Computed values

compound & symmetry & method & real part ε_1 of the complex permittivity for 633 nm light & imaginary dielectric function ε_2(633 nm) \\
\hline
LaY2Pt2 & #127 & DFT-r2SCAN & -6.0 & 19 \\
Mg3Rh3Zn & #65 & DFT-r2SCAN & -3.3 & 15 \\